We ran SOGGA on a (110)-oriented Sr3CaZn2 surface in P4mm, #99 (5.4 Å film) and found that its computed VBM–CBM gap is 0.00 eV.
We ran r2SCAN on the (001) surface of Sc5Sb4Se in Immm (10.1 Å film) and found that its N(E) within ~0.2 eV of E_F is 0.353 states/eV per atom.
We ran HSE06 on a S_Se center (6-fold site) in Y4Se3O2 in C2/m, #12 (1 in 9) and found that its N(E) within ~0.4 eV of E_F is 0.262 states/eV per atom.
When a (100)-oriented UPd2Ge2 surface in I4/mmm, #139 (6.1 Å film) is calculated with LDA (remark: not the ground state; doubtful: the result may have an error that comes from the set-up or the analysis), the largest atomic spin magnetic moment is 2.428 Bohr magnetons.
When a (110)-oriented BaScAuTe3 surface in Cmcm, #63 (4.2 Å film) is calculated with PET-MAD-S 1.6 (machine-learned potential) (remark: doubtful: the cells may differ in a second way, such as a distortion that only some of them made, so their differences needn't come from the stated change), the surface formation energy is 0.49 J m-2.
We ran WC on a (001)-oriented HfVGe surface in P4/nmm, #129 (14.4 Å film) and found that its N(E) within ~0.2 eV of E_F is 1.009 states/eV per atom.
We ran r2SCAN+D3(BJ)-ATM on a P_Sn center (6-fold site) in a sheet of Sn2O3 (1 in 12) and found that its computed widest gap in the density of states around E_F is 1.664 eV and its computed highest occupied to lowest unoccupied eigenvalue gap is 0.000 eV.
We ran r2SCAN+rVV10 on PtVMoSe6 in Cm and found that its N(E) within ~0.2 eV of E_F is 0.297 states/eV per atom.
We ran HLE16 on a (11-20)-oriented InAl4P4As surface in R3m, #160 (7.9 Å film) and found that its computed minimum vertical band gap is 2.302 eV.
When Ba substituting for La in a sheet of LaFI2 (1 in 9) is calculated with PET-OMat-S+D3(BJ) (machine-learned potential), the substitutional energy is 1.08 eV.
We ran PBEsol on a (001)-oriented Co3PtNi2 surface in I41/amd, #141 (10.5 Å film) and found that its average distance from each atom to its closest neighbor is 2.458 Å, its film thickness measured between the outermost atomic centers is 8.745 Å and its shortest interatomic distance d_min is 2.420 Å.
We ran PBEsol on Mn12W2CrFe in Imm2, #44 and found that its Cr–neighbour distance averaged over the 14 closest atoms is 2.621 Å.